DFT results

r2SCAN meta-GGA predicts that an O atom (bonded to 3 Ga at 1.85 to 1.86 Å) in underdense amorphous InGaZnO₄ of density 5.24 g/cm³ (quenched sample no. 3, free of defects) (remark: such values missed their lab check; a learned potential made the glass) has a C_Q(¹⁷O) of 5.35 MHz and a quadrupolar asymmetry parameter ηQ of 0.21.